Computed values

Formula, Symmetry, System, Theory, Remark, Highest zone-center phonon [cm⁻¹]
ordered PbSi0.25Ge0.75, #156, lattice fixed to that of Sn4SiGe3, hybrid DFT (HSE06), without LO-TO splitting, 383